(110) chalcopyrite magnesium germanium arsenide surface, 10.6 Å thick by PBE+D3 (remark: doubtful: it includes the strain energy of another functional's geometry) → surface energy σ 0.76 J/m2
(11-20) magnesium zirconate surface [R3c], 10.7 Å thick by DFT (PBE) → surface energy σ 1.42 J/m2
(10-10) TaGeC2 surface [P6_3mc], 5.6 Å thick by DFT (PBE) (remark: doubtful: it includes the strain energy of another functional's geometry) → surface energy σ 1.62 J/m2
stishovite (SiO2) [P42/mnm], (100) surface, 12.7 Å film by DFT-LDA → surface energy σ 1.74 J/m2 [lab value: SiO2 (amorphous): mean surface energy 0.27 J/m² (surface enthalpy)]
(001) FeB-type manganese monoboride surface [Pnma], 6.1 Å thick by DFT (PBEsol) → surface energy σ 3.67 J/m2
nisbite (nickel diantimonide), (001) surface plane, 9.7 Å thick by DFT (PBE) → surface energy σ 0.83 J/m2
(10-10) NiAs-type SnCu surface, 14.2 Å thick by PBE+D3(BJ) → surface energy σ 1.17 J/m2
(010) Ge5C3 surface [Cm], 8.4 Å thick by DFT (PBEsol) → surface energy σ 0.52 J/m2
(11-20) lithium niobite surface [P6_3/mmc], 4.4 Å thick by PET-OMat-S (machine-learned potential) → surface energy σ 1.88 J/m2
(11-20) HgZnS2 surface [P3m1], 6.0 Å thick by PET-OMat-S (machine-learned potential) → surface energy σ 0.21 J/m2
(110) MgLiBi surface [F-43m], 11.6 Å thick by rSCAN (remark: doubtful: it includes the strain energy of another functional's geometry) → surface energy σ -0.08 J/m2
(100) Mg5SSe3Te surface [Imm2], 8.6 Å thick by SevenNet-l3i5+D3(BJ) (machine-learned potential) → surface energy σ 0.62 J/m2
(11-20) TiCuAl surface [P3m1], 6.9 Å thick by DFT-LDA (remark: doubtful: it includes the strain energy of another functional's geometry) → surface energy σ 1.85 J/m2
(110) ScInAl2N4 surface [Imma], 4.3 Å thick by MACE-MPA-0 (machine-learned potential) → surface energy σ 0.81 J/m2
(100) YSc5N6 surface [C2/m], 4.9 Å thick by DFT-LDA (remark: doubtful: it includes the strain energy of another functional's geometry) → surface energy σ 3.47 J/m2
(100) TiTaGeSi3 surface [C2], 6.3 Å thick by AM05 (remark: doubtful: it includes the strain energy of another functional's geometry) → surface energy σ 2.17 J/m2
MoIr [P-6m2], (11-20) surface, 8.3 Å film by PW91 (remark: doubtful: it includes the strain energy of another functional's geometry) → surface energy σ 3.17 J/m2
(100) SrCa2F6 surface [I4/mmm], 3.9 Å thick by DFT (PBEsol) → surface energy σ 0.52 J/m2
(100) TiVO4 surface [P-42_1m], 6.8 Å thick by MACE-MPA-0 (machine-learned potential) → surface energy σ 0.66 J/m2
(001) trirutile magnesium tantalate surface, 13.8 Å thick by CHGNet 0.3.0 (machine-learned potential) → surface energy σ 1.59 J/m2
(010) marcasite-type iron diphosphide surface, 16.8 Å thick by DFT-LDA (remark: doubtful: it includes the strain energy of another functional's geometry) → surface energy σ 2.25 J/m2
(11-20) MgZnO2 surface [R-3m], 5.9 Å thick by DFT (PBE) → surface energy σ 1.92 J/m2
TiMo2RuN2 [Imm2], (100) surface, 4.2 Å film by DFT (PBE) (remark: doubtful: it includes the strain energy of another functional's geometry) → surface energy σ 1.65 J/m2
GeSnO4 [P21/c], (001) surface, 10.3 Å film by SevenNet-l3i5+D3(BJ) (machine-learned potential) → surface energy σ 1.54 J/m2